Calculated properties

According to LDA, a neutral Ti vacancy in CsCl-type RuTi (32-atom cell, Ti-rich) (remark: doubtful: it includes the strain energy of another functional's geometry) has a defect formation enthalpy ΔHf of 4.58 eV.